Computed values

MnONH [R3m] by r²SCAN+rVV10 → magnetic moment 0.00 μ_B/atom
Tl2NpPuSe4 [P2/m] by DFT-HSE06 → computed minimum direct energy gap 1.84 eV
K2LiCaBr5 [Cmc21] by r²SCAN+rVV10 → principal EFG component V_zz at the Li site 0.124 ×10²¹ V/m², lithium electric field gradient (EFG) asymmetry parameter 0.44, absolute value of eQV_zz/h at the lithium nucleus 0.120 MHz, highest-frequency Li NQR line 0.062 MHz, principal EFG component V_zz at the Ca site -1.35 ×10²¹ V/m², calcium electric field gradient (EFG) asymmetry parameter 0.81
LaMg2Cu [Cmcm] by DFT-r2SCAN → avg. Bader vol. (La) 28.0 Å3, avg. Bader vol. (Mg) 13.3 Å3, avg. Bader vol. (Cu) 38.5 Å3
Sr2AgNpO6 [C2/m] by DFT-r2SCAN → principal EFG component V_zz at the Ag site 2.90 ×10²¹ V/m², silver electric field gradient (EFG) asymmetry parameter 0.69, principal EFG component V_zz at the Sr site -4.59 ×10²¹ V/m², strontium electric field gradient (EFG) asymmetry parameter 0.25, absolute value of eQV_zz/h at the strontium nucleus 33.9 MHz, highest-frequency Sr NQR line 5.62 MHz
La5GdN6 [P1] by DFT-HSE06 → computed minimum direct energy gap 1.64 eV
RhPtP [Pcca] by DFT-r2SCAN → reflectance at 450 nm 48 %, reflectance at 550 nm 50 %, reflectance at 633 nm 53 %, reflectance at 650 nm 53 %
Ni3Cu4 [I4/mmm] by DFT-r2SCAN → modulus of rigidity (G) 73.5 GPa, Young's modulus of elasticity 195 GPa, Poisson's ratio (μ) 0.33, mass per unit volume 9.29 g/cm^3, B 187 GPa, A^U 1.3
Rb2RhF5 [P4/mmm] by r²SCAN + spin-orbit coupling → spin-orbit-induced spin splitting in the valence band 0.00 meV, valence-band spin-splitting strength α_v 0.00 eV Å, conduction-electron spin splitting 0.00 meV, CB spin-splitting coefficient α 0.00 eV Å
CaCu6In6 [Immm] by DFT-r2SCAN → real part of the dielectric constant at a wavelength of 633 nm -12, imaginary part of the relative permittivity at 633 nm 28
C16H26N2O7 [P1] by r²SCAN+rVV10 shifted to the HSE06 gap → refractive index for 589 nm light polarised at an angle of 30° to the b-axis 1.56, n(589 nm) at 55° from the a axis 1.68, n(589 nm) at 41° from the a axis 1.69
CsYbInTe3 [Cmcm] by r²SCAN+rVV10 → magnetic moment at the Yb site 0.14 μ_B
CaAgAuZn2 [Imm2] by DFT-r2SCAN → reflectance at 450 nm 73 %, reflectance at 550 nm 75 %, reflectance at 633 nm 81 %, reflectance at 650 nm 81 %
Ti6VO12 [P-1] by r²SCAN+U shifted to the HSE06 gap → static refractive index n(0) 2.61, ion-clamped dielectric constant 6.82, index of refraction n for 589 nm light 2.25, long-wavelength birefringence 0.237, birefringence Δn at 589 nm 0.446, direct absorption onset at α = 1 μm⁻¹ 1.16 eV
AgCr3O9 [C2221] by r²SCAN+U → principal EFG component V_zz at the Ag site 4.20 ×10²¹ V/m², silver electric field gradient (EFG) asymmetry parameter 0.24
Y2InSbO7 [Imma] by DFT-r2SCAN → absolute value of eQV_zz/h at the antimony nucleus 151 MHz, highest-frequency Sb NQR line 44.1 MHz
C16H20S2 [C222_1] by r²SCAN+rVV10 → computed minimum direct energy gap 1.89 eV
HfRh2Sn2 [Pmmn] by DFT-r2SCAN → d_NN(Rh–Sn) 2.67 Å, d_NN(Hf–Rh) 2.70 Å
ZnScGaO4 [Imma] by DFT-r2SCAN → electron effective mass along the b axis 0.30 mₑ, electron effective mass along the c axis 0.33 mₑ, electron effective mass along the a axis 0.34 mₑ
KNa2PuCl6 [R3] by r²SCAN+U → avg. Bader vol. (K) 21.6 Å3, avg. Bader vol. (Na) 9.5 Å3, avg. Bader vol. (Pu) 21.0 Å3, avg. Bader vol. (Cl) 36.8 Å3
La4PtGa3 [Pmm2] by DFT-r2SCAN (remark: metallic, and in good metals electrons carry most of the heat) → B/G 3.18, compressional wave velocity 3.33 km s⁻¹, shear sound velocity 1.57 km s⁻¹, average speed of sound 1.77 km s⁻¹, characteristic Debye temperature Θ 175 K, minimum phonon thermal conductivity 0.40 W/m-K
Li2PbSiSe3S [Cm] by DFT-r2SCAN → E_f -0.97 eV/atom
Fe6CoRu [R-3m] by DFT-r2SCAN → d_NN(Fe–Co) 2.44 Å, nearest-neighbour spacing d(Fe–Fe) 2.44 Å, d_NN(Fe–Ru) 2.52 Å
SrCu8Zn4 [I4/mmm] by DFT-r2SCAN → bulk modulus K 93 GPa